Simulation summary

reaction RuCp2* → Ru(Cp)* + (Cp)* on Al-terminated RuAl(100) by rev-vdW-DF2 (remark: this method missed its lab check; the saddle is mainly another motion than the bond's breaking) => transition-state energy relative to the adsorbed reactant 1.72 eV, transition-state energy referenced to the vapor-phase reactant 1.16 eV
HfSi(210) surface reaction CH3CH2CH3* → CH3CH2CH2* + H* (Si-terminated slab, cell edges b < c < a) by r2SCAN+rVV10//rev-vdW-DF2 (remark: the same calculation in rev-vdW-DF2 missed its lab check) => transition-state energy relative to the adsorbed reactant 1.13 eV, transition-state energy referenced to the vapor-phase reactant 0.58 eV
SiH3SiH2* → SiH3* + SiH2* on Si-terminated PtSi(011) (b < a < c) by rev-vdW-DF2 (remark: this method missed its lab check) => transition-state energy relative to the adsorbed reactant 0.71 eV
the reaction Ru(Me-amd)2(CO)* → Ru(Me-amd)(CO)* + Me-amd* on Ru(0001), Me-amd: N,N'-dimethylacetamidinate by optB88-vdW//rev-vdW-DF2 (remark: the same calculation in rev-vdW-DF2 missed its lab check) => transition-state energy relative to the adsorbed reactant 0.40 eV
reaction Ir(Me-amd)(CO)* → Ir(CO)* + Me-amd* on Al/Ir-terminated IrAl(110), Me-amd: N,N'-dimethylacetamidinate by r2SCAN+rVV10//rev-vdW-DF2 (remark: the same calculation in rev-vdW-DF2 missed its lab check) => transition-state energy relative to the adsorbed reactant 0.55 eV
fragmentation of Rh(111)-bound SiN(C(CH3)(NCH3))(CH3) into adsorbed atomic silicon and adsorbed N,N'-dimethylacetamidinate (Me-amd), Me-amd: N,N'-dimethylacetamidinate by rev-vdW-DF2 (remark: this method missed its lab check) => transition-state energy relative to the adsorbed reactant 0.30 eV
elementary step SiC* -> C* + Si* on the Ir(111) surface by optB88-vdW//rev-vdW-DF2 (remark: the same calculation in rev-vdW-DF2 missed its lab check) => transition-state energy relative to the adsorbed reactant 0.20 eV
Ir–CH2CCH2 bond cleavage in adsorbed Ir(CH2CCH2) to give adsorbed fragments on Si-terminated IrSi(011) (lattice constants b < a < c) by rev-vdW-DF2 (remark: this method missed its lab check; DFT didn't follow the whole path) => transition-state energy relative to the adsorbed reactant 1.09 eV
*CNH2 → *NH2 + *C on C49-TiSi2(021) (Si-terminated, cell axes a < c < b) by RPBE//rev-vdW-DF2 => transition-state energy relative to the adsorbed reactant 0.47 eV
the reaction Mo((CH3)3CN)* → Mo(CH3C(CH2)(CH3)N)* + H* on Mo/N-terminated β-Mo2N(001) by rev-vdW-DF2 (remark: this method missed its lab check; the program warned about an electronic state) => transition-state energy relative to the adsorbed reactant 0.85 eV
(CH3)3CNH2(ads) → (CH3)3CNH(ads) + H(ads) on the W(110) surface by r2SCAN+rVV10//rev-vdW-DF2 (remark: the same calculation in rev-vdW-DF2 missed its lab check) => transition-state energy relative to the adsorbed reactant 0.77 eV, transition-state energy referenced to the vapor-phase reactant -0.83 eV
CHNH2* → NH2* + CH* on Mo(111) by optB88-vdW//rev-vdW-DF2 (remark: the same calculation in rev-vdW-DF2 missed its lab check) => transition-state energy relative to the adsorbed reactant 0.47 eV
reaction Ta(N(CH3)2)2(NH3)* → Ta(N(CH3)2)2(NH2)* + H* on N-terminated ε-TaN(10-11) by RPBE//rev-vdW-DF2 => transition-state energy relative to the adsorbed reactant 0.72 eV
AlH(CH3)Cl(ads) → AlHCl(ads) + CH3(ads) on mixed-terminated (Al/Sc) Al3Sc(111) by r2SCAN+rVV10//rev-vdW-DF2 (remark: the same calculation in rev-vdW-DF2 missed its lab check) => transition-state energy relative to the adsorbed reactant 0.72 eV, transition-state energy referenced to the vapor-phase reactant -1.15 eV
CH2CH* dissociation to CH2C* + H* over the hexagonal MoSi2(10-11) surface with Si termination by optB88-vdW//rev-vdW-DF2 (remark: the same calculation in rev-vdW-DF2 missed its lab check) => transition-state energy relative to the adsorbed reactant 1.19 eV
reaction Hdmap* → dmap* + H* on Ni-terminated δ-Ni2Si(100) (axes b < a < c), Hdmap: 1-dimethylamino-2-propanol, dmap: 1-dimethylamino-2-propoxide by rev-vdW-DF2 (remark: this method missed its lab check) => transition-state energy relative to the adsorbed reactant 0.88 eV, transition-state energy referenced to the vapor-phase reactant -0.91 eV
the reaction SiCl2N(C(CH3)(NCH(CH3)2))(CH(CH3)2)* → iPr-amd* + SiCl2* on Ni/Si-terminated NiSi(111), iPr-amd: N,N'-diisopropylacetamidinate by RPBE//rev-vdW-DF2 => transition-state energy relative to the adsorbed reactant 1.17 eV
CH3NH2(ads) → CH3(ads) + NH2(ads) on mixed-terminated (Co/Si) CoSi2(110) by r2SCAN+rVV10//rev-vdW-DF2 (remark: the same calculation in rev-vdW-DF2 missed its lab check) => transition-state energy relative to the adsorbed reactant 1.94 eV, transition-state energy referenced to the vapor-phase reactant 0.60 eV
CH2N(ads) → HCN(ads) + H(ads) on CoSi(100) with mixed Co/Si termination by rev-vdW-DF2 (remark: this method missed its lab check) => transition-state energy relative to the adsorbed reactant 0.99 eV
surface reaction SiHN(C(CH3)(NCH(CH3)2))(CH(CH3)2)(ads) → iPr-amd(ads) + SiH(ads) on Cu(111), iPr-amd: N,N'-diisopropylacetamidinate by r2SCAN+rVV10//rev-vdW-DF2 (remark: the same calculation in rev-vdW-DF2 missed its lab check) => transition-state energy relative to the adsorbed reactant 0.52 eV
CHCC(ads) → CH(ads) + C2(ads) on mixed-terminated (Al/Rh) RhAl(110) by rev-vdW-DF2 (remark: this method missed its lab check) => transition-state energy relative to the adsorbed reactant 1.34 eV
the reaction C2H4* → CH2CH* + H* on Al-terminated Al3Ti(110) by r2SCAN+rVV10//rev-vdW-DF2 (remark: the same calculation in rev-vdW-DF2 missed its lab check) => transition-state energy relative to the adsorbed reactant 0.86 eV, transition-state energy referenced to the vapor-phase reactant 0.34 eV
Co(CH2CHCH2)(CO)2(ads) → Co(CH2CHCH2)(CO)(ads) + CO(ads) on mixed-terminated (Al/Co) CoAl(110) by optB88-vdW//rev-vdW-DF2 (remark: the same calculation in rev-vdW-DF2 missed its lab check; an earlier saddle may be higher) => transition-state energy relative to the adsorbed reactant 0.30 eV
the reaction RuO(OH)* → RuO* + OH* on Ru/Si-terminated CsCl-type RuSi(110) by RPBE//rev-vdW-DF2 => transition-state energy relative to the adsorbed reactant 0.77 eV